Computed values

DFT (r2SCAN) predicts that CoPt5Cu4 [P4/mmm] has an interband ε2 (3 eV) of 14 and an interband ε2 (5 eV) of 5.0.

DFT (r2SCAN) gives Sr3Zn2Ga4 [P-6m2] an interband ε2 (3 eV) of 8.9 and an interband ε2 (5 eV) of 5.8.

r²SCAN+rVV10 predicts that SrRuGe [P4/nmm] has an interband ε2 (3 eV) of 10 and an interband ε2 (5 eV) of 7.1.

DFT (r2SCAN) gives CaPd6Pt6 [Immm] an interband ε2 (0.5 eV) of 137, an interband ε2 (0.75 eV) of 80, an interband ε2 (1 eV) of 54, an interband ε2 (1.25 eV) of 41, an interband ε2 (1.5 eV) of 28 and an interband ε2 (2 eV) of 17.

DFT (r2SCAN) gives VWMo [C2/m] an interband ε2 (0.5 eV) of 56, an interband ε2 (0.75 eV) of 47, an interband ε2 (1 eV) of 40, an interband ε2 (1.25 eV) of 38, an interband ε2 (1.5 eV) of 31 and an interband ε2 (2 eV) of 25.

DFT (r2SCAN) gives Cu5AgAu6 [Immm] an interband ε2 (0.5 eV) of 22, an interband ε2 (0.75 eV) of 13, an interband ε2 (1 eV) of 7.4, an interband ε2 (1.25 eV) of 3.6, an interband ε2 (1.5 eV) of 2.1 and an interband ε2 (2 eV) of 6.2.

DFT (r2SCAN) gives Sc4Ni5Al [P4/mmm] an interband ε2 (0.5 eV) of 55, an interband ε2 (0.75 eV) of 24, an interband ε2 (1 eV) of 14, an interband ε2 (1.25 eV) of 11, an interband ε2 (1.5 eV) of 9.1 and an interband ε2 (2 eV) of 8.9.

DFT (r2SCAN) predicts that Pd4ZnAl3 [R-3m] has an interband ε2 (0.5 eV) of 22, an interband ε2 (0.75 eV) of 5.1, an interband ε2 (1 eV) of 2.3, an interband ε2 (1.25 eV) of 1.3, an interband ε2 (1.5 eV) of 0.89 and an interband ε2 (2 eV) of 1.5.

DFT (r2SCAN) predicts that Sc2NiGa [Fm-3m] has an interband ε2 (0.5 eV) of 129, an interband ε2 (0.75 eV) of 43, an interband ε2 (1 eV) of 14, an interband ε2 (1.25 eV) of 9.0, an interband ε2 (1.5 eV) of 9.9 and an interband ε2 (2 eV) of 11.

DFT (r2SCAN) gives Cu6AuZn2 [C2/m] an interband ε2 (0.5 eV) of 65, an interband ε2 (0.75 eV) of 16, an interband ε2 (1 eV) of 6.5, an interband ε2 (1.25 eV) of 3.7, an interband ε2 (1.5 eV) of 2.2 and an interband ε2 (2 eV) of 2.0.

DFT (r2SCAN) gives MnCuZnGa [Pmmm] an interband ε2 (0.5 eV) of 18, an interband ε2 (0.75 eV) of 23, an interband ε2 (1 eV) of 38, an interband ε2 (1.25 eV) of 51, an interband ε2 (1.5 eV) of 38 and an interband ε2 (2 eV) of 25.

r²SCAN+rVV10 predicts that La2Pd2Se [R-3m] has an interband ε2 (0.5 eV) of 14, an interband ε2 (0.75 eV) of 20, an interband ε2 (1 eV) of 21, an interband ε2 (1.25 eV) of 17, an interband ε2 (1.5 eV) of 22 and an interband ε2 (2 eV) of 11.

DFT (r2SCAN) predicts that TaNiB [Pnma] has an interband ε2 (3 eV) of 17 and an interband ε2 (5 eV) of 10.

DFT (r2SCAN) gives Y2NS [R-3m] an interband ε2 (3 eV) of 1.2 and an interband ε2 (5 eV) of 5.1.

DFT (r2SCAN) gives Y6Zn5Si [Cmmm] an interband ε2 (0.5 eV) of 33, an interband ε2 (0.75 eV) of 14, an interband ε2 (1 eV) of 15, an interband ε2 (1.25 eV) of 22, an interband ε2 (1.5 eV) of 26 and an interband ε2 (2 eV) of 22.

DFT (r2SCAN) gives CaIrGaSn [Cmc21] an interband ε2 (0.5 eV) of 48, an interband ε2 (0.75 eV) of 33, an interband ε2 (1 eV) of 24, an interband ε2 (1.25 eV) of 21, an interband ε2 (1.5 eV) of 22 and an interband ε2 (2 eV) of 12.